Computed values

compound & symmetry & case & theory & remark & result \\
\hline
rhombohedral CaB$_2$PtO$_6$ & R$\bar{3}$ & +1% biaxial strain in the (10-10) plane & SevenNet-l3i5 (machine-learned potential) & - & V/N 11.2 Å3/atom \\
rhombohedral BiSbTe$_3$ & R3m & - & DFT (LDA) & - & V/N 31.5 Å3/atom \\
rhombohedral Ga$_5$Al$_2$N$_7$ & R$\bar{3}$m & - & PET-MAD-S 1.6 (machine-learned potential) & - & minimum optical phonon frequency ω$_{min}$ at the Γ point (imaginary modes negative) 79.92 cm^-1 \\
monoclinic PtCu$_3$Sn$_4$ & P2/m & +2% biaxial strain in the (010) plane, other dimensions held & vdW-DF-cx & - & density of electronic states g(E) within roughly 0.2 eV on either side of the Fermi level 0.383 states/eV per atom \\
monoclinic CdCo$_2$O$_3$ & Cm & - & DFT-r2SCAN & - & calculated band gap 0.00 eV \\
trigonal NbWS$_2$Se$_2$ & P3m1 & - & GFN1-xTB (tight binding) & - & density of electronic states g(E) within roughly 0.2 eV on either side of the Fermi level 0.764 states/eV per atom \\
monoclinic TaMoTe$_4$ & Pm & - & rev-vdW-DF2 & - & V/N 25.8 Å3/atom \\
monoclinic Ti$_3$VO$_8$ & C2/m & - & DFT (LDA) & doubtful: it includes the strain energy of another functional's geometry & E$_{form}$ -3.22 eV atom⁻¹ \\
tetragonal V$_2$WCrN$_2$ & P4mm & - & PET-OMat-S (machine-learned potential) & - & minimum optical phonon frequency ω$_{min}$ at the Γ point (imaginary modes negative) 133.4 cm^-1 \\
trigonal Nb$_2$GeO$_6$ & P$\bar{3}$m1 & - & SevenNet-0 (machine-learned potential) & without LO-TO splitting & highest-frequency Γ mode without LO–TO splitting 660 cm^-1 \\
tetragonal ordered Zr$_{0.5}$Ti$_{0.5}$O$_2$ & I$\bar{4}$m2 & +1% biaxial strain in the (001) plane & DFT-PBE & - & perpendicular strain ε$_⊥$ along the (001) normal -1.275 % \\
monoclinic Pd$_2$NiPtGe$_4$ & Pm & -1.5% biaxial strain in the (100) plane & SevenNet-l3i5 (machine-learned potential) & - & E$_{strain}$ 2.324 meV atom⁻¹; average in-plane stress (σ$_{xx}$ + σ$_{yy}$)/2 (tensile > 0) -1.533 GPa \\
La2Ni8InGa & P-6m2 & - & DFT (LDA) & - & E$_{form}$ -0.34 eV atom⁻¹ \\
orthorhombic Al$_4$N$_3$As & Amm2 & - & PET-OMAD-S (machine-learned potential) & - & V/N 13.1 Å3/atom \\
antifluorite Na2Se & Fm-3m & -1% uniaxial strain along [001] & HSE06@PBE & - & calculated E$_g$^dir 2.854 eV \\
trigonal Mg$_3$Cd$_3$SeTe$_5$ & P3m1 & - & DFT-r2SCAN & - & unit cell dimension a 4.555 angstrom; lattice parameter c 22.27 angstrom; calculated density 4.677 g/cc; ⟨d$_{NN}$⟩ 2.758 angstrom; d$_{min}$(Cd–first shell) 2.735 angstrom; maximum first-shell bond length around cadmium 2.844 angstrom \\
monoclinic Co$_3$Ni$_5$Si$_3$Ge & Pm & +2.25% shear strain between [001] and [100] & GFN1-xTB (tight binding) & - & E$_{strain}$ 0.391 meV atom⁻¹; σ$_{shear}$ 0.533 GPa \\
trigonal InGa$_3$Se$_2$S$_2$ & P3m1 & -2.25% biaxial strain in the (0001) plane & PBE+D3(BJ) & - & unit cell dimension a 3.671 angstrom; lattice parameter c 16.10 angstrom; calculated density 4.827 g/cc; ⟨d$_{NN}$⟩ 2.442 angstrom; d$_{min}$(Ga–first shell) 2.372 angstrom; maximum first-shell bond length around gallium 2.612 angstrom \\
HfZr2SiO8 & I-4 & - & DFT-PBEsol & - & V/N 10.6 Å3/atom \\
Hf2WMoN4 & C2/m & at 4.5 GPa & DFT-PBE & - & density of electronic states g(E) within roughly 0.2 eV on either side of the Fermi level 0.245 states/eV per atom \\
MoS$_2$ & - & ultrathin sheet & rev-vdW-DF2 & - & mean in-plane stiffness (2D Young's modulus) 128.7 N/m \\
GaSBr & Pmmn & -2.4% uniaxial strain along [010] & PBE+D3(BJ) & without LO-TO splitting & highest-frequency Γ mode without LO–TO splitting 366 cm^-1 \\
GeC7 & P-43m & +0.5% biaxial strain in the (001) plane & GFN1-xTB (tight binding) & - & V/N 7.2 Å3/atom \\
tetragonal Pb$_2$FeTaO$_6$ & P4/mmm & +2.4% biaxial strain in the (001) plane & DFT-r2SCAN & not the ground state; doubtful & V/N 13.2 Å3/atom \\